## Th3P4-type Zr3N4
r²SCAN results
remark: signs depend on the cell's orientation
piezoelectric charge constant (d14): -8.6 pC/N

## gadolinium tantalum oxide (GdTa7O19) (P-6c2)
r2SCAN and HSE06 results
remark: signs depend on the cell's orientation
piezoelectric charge constant (d22): 1.6 pC/N

## LiTiP2O7 (P2_1)
r2SCAN+U and HSE06 results
remark: signs depend on the cell's orientation
piezoelectric charge constant (d14): 1.0 pC/N
piezoelectric charge constant (d16): 1.8 pC/N
piezoelectric charge constant (d21): 2.1 pC/N
piezoelectric charge constant (d22): -0.4 pC/N
piezoelectric charge constant (d23): 3.3 pC/N
piezoelectric charge constant (d25): 3.0 pC/N

## CaAl2SiO6 (C2)
r²SCAN results
remark: signs depend on the cell's orientation
piezoelectric charge constant (d34): -0.6 pC/N
piezoelectric charge constant (d36): 0.2 pC/N

## gallium aluminum chromium oxide (Ga2AlCrO6) (R3)
r2SCAN+U and HSE06 results
remark: signs depend on the cell's orientation
piezoelectric charge constant (d11): -0.3 pC/N
piezoelectric charge constant (d14): -0.7 pC/N
piezoelectric charge constant (d15): -4.3 pC/N
piezoelectric charge constant (d22): -1.1 pC/N
piezoelectric charge constant (d31): -1.0 pC/N
piezoelectric charge constant (d33): 1.4 pC/N

## SrLaZnRuO6 (Pc)
r2SCAN and HSE06 results
remark: signs depend on the cell's orientation
piezoelectric charge constant (d11): -1.0 pC/N
piezoelectric charge constant (d12): 0.2 pC/N
piezoelectric charge constant (d13): 0.2 pC/N
piezoelectric charge constant (d15): -2.1 pC/N
piezoelectric charge constant (d24): 1.4 pC/N
piezoelectric charge constant (d26): -2.7 pC/N

## KCa(CO3)F (P-6m2)
r²SCAN results
remark: signs depend on the cell's orientation
piezoelectric charge constant (d22): -3.7 pC/N

## TiV3O8 (Cc)
r2SCAN+U and HSE06 results
remark: signs depend on the cell's orientation
piezoelectric charge constant (d31): 0.4 pC/N
piezoelectric charge constant (d32): -2.1 pC/N
piezoelectric charge constant (d33): 2.0 pC/N
piezoelectric charge constant (d35): -2.1 pC/N

## κ-Ga2O3 (Pna21)
r²SCAN results
remark: signs depend on the cell's orientation
piezoelectric charge constant (d15): 15.3 pC/N
piezoelectric charge constant (d24): 2.9 pC/N
piezoelectric charge constant (d31): 0.2 pC/N
piezoelectric charge constant (d32): -3.6 pC/N
piezoelectric charge constant (d33): 4.6 pC/N

## MgHgSi2P4 (I-4)
r²SCAN results
remark: signs depend on the cell's orientation
piezoelectric charge constant (d14): 3.6 pC/N
piezoelectric charge constant (d15): 0.9 pC/N
piezoelectric charge constant (d31): 1.4 pC/N
piezoelectric charge constant (d36): 0.1 pC/N

## wurtzite-kesterite Ag2ZnSiS4
r²SCAN results
remark: signs depend on the cell's orientation
piezoelectric charge constant (d11): -5.8 pC/N
piezoelectric charge constant (d12): 3.5 pC/N
piezoelectric charge constant (d13): 3.3 pC/N
piezoelectric charge constant (d15): -0.2 pC/N
piezoelectric charge constant (d24): -0.2 pC/N
piezoelectric charge constant (d26): 9.8 pC/N

## calcium gold fluoride (CaAu2F8) (I422)
r²SCAN results
remark: signs depend on the cell's orientation
piezoelectric charge constant (d14): -0.4 pC/N